Q: What does PBEsol on HSE06 geometries give for Au on Si's site in 3C-SiC (F-43m) (3C polytype, charge +1, spin 1, about C1 symmetry, nucleus: C with 4 Si at 1.88 to 1.89 Å, 2.92 Å from the atom with the most spin, mean of 3 alike) (remark: the ground state is unsure)?
A: The A_iso(¹³C) is 5.98 MHz, the anisotropic ¹³C HFC A_aniso (A∥ = A_iso + 2A_aniso) is 1.85 MHz and the local spin population from Voronoi analysis is 0.034 electrons.

Q: What does r2SCAN on HSE06 geometries give for a boron–nitrogen defect pair (B_C–N_C) in C (Fd-3m) (charge -1, spin 1/2, about Cs symmetry, nucleus: C with 3 C at 1.48 Å, with the most spin) (remark: in a test radical the isotropic part was over 25% off the all-electron value)?
A: The A_iso(¹³C) is 228 MHz and the anisotropic ¹³C HFC A_aniso (A∥ = A_iso + 2A_aniso) is 63.3 MHz.